DFT results

Q: What does r2SCAN give for α-silver vanadium trioxide?
A: The closest V–O contact distance is 1.66 Å and the closest Ag–O contact distance is 2.21 Å.

Task: estimate the r2SCAN result for the Ag 3d core level of Ag2ZnSnS4 (I-42m) (reference: silver, in space group 225).
Answer: binding energy relative to the valence band maximum 367.41 eV, binding energy shift ΔE_B -0.89 eV, core-level binding energy shift due to initial-state effects -1.80 eV and final-state contribution to the CLS 0.91 eV